- Ni2CeGe2 (I4/mmm): DFT-r2SCAN interband ε2 (3 eV) 11, interband ε2 (5 eV) 11
- Ir2CoTi3 (P4/mmm): DFT-r2SCAN interband ε2 (0.5 eV) 38, interband ε2 (0.75 eV) 40, interband ε2 (1 eV) 32, interband ε2 (1.25 eV) 24, interband ε2 (1.5 eV) 20, interband ε2 (2 eV) 27
- Ni6La12Si (Im-3): DFT-r2SCAN interband ε2 (0.5 eV) 83, interband ε2 (0.75 eV) 58, interband ε2 (1 eV) 47, interband ε2 (1.25 eV) 36, interband ε2 (1.5 eV) 26, interband ε2 (2 eV) 17
- SnPt2CaSi (P4/nmm): DFT-r2SCAN interband ε2 (0.5 eV) 37, interband ε2 (0.75 eV) 35, interband ε2 (1 eV) 36, interband ε2 (1.25 eV) 36, interband ε2 (1.5 eV) 22, interband ε2 (2 eV) 14